Crystal, Case, Theory, Remark, Result
adsorbate-free Au(111) surface, "ordered monolayer of the phosphonic acid C12H11O3P (R-PO(OH)2 → RPO3H* + ½ H2, R = biphenyl-4-yl), 3.92 molecules per nm², 2 per cell", rev-vdW-DF2, without the herringbone reconstruction, mean number of bonds to the surface 2 per molecule; mean bond length from the molecule's O to the surface's Au 2.28 Å
adsorbate-free Mo(110) surface, "ordered monolayer of the carboxylic acid C8H8O2 (R-COOH → RCOO* + ½ H2, R = benzyl), 3.58 molecules per nm², 1 per cell", rev-vdW-DF2, "a carboxylate has bent over, and binds through its carbon too", mean number of bonds to the surface 8 per molecule; mean bond length from the molecule's O to the surface's Mo 2.21 Å; mean bond length from the molecule's C to the surface's Mo 2.50 Å
clean (10-10) facet of GaN, "ordered monolayer of the thiol C6HF5S (R-SH → RS* + H*, R = pentafluorophenyl, H* on a surface anion), 4.06 molecules per nm², 2 per cell", rev-vdW-DF2, -, mean number of bonds to the surface 1.5 per molecule; mean bond length from the molecule's S to the surface's Ga 2.44 Å
bare RuO2(110), "ordered monolayer of the amine C6H7N (R-NH2 → RNH2*, R = phenyl), 3.4 molecules per nm², 2 per cell", rev-vdW-DF2, "r2SCAN+rVV10's magnetism here may be an artefact; without spin, though the layer may be magnetic", mean number of bonds to the surface 1 per molecule; mean bond length from the molecule's N to the surface's Ru 2.20 Å
adsorbate-free monoclinic ZrO2(-111) surface, "ordered monolayer of the thiol C7H8S (R-SH → RS* + H*, R = benzyl, H* on a surface anion), 2.25 molecules per nm², 1 per cell", rev-vdW-DF2, -, mean number of bonds to the surface 2 per molecule; mean bond length from the molecule's S to the surface's Zr 2.75 Å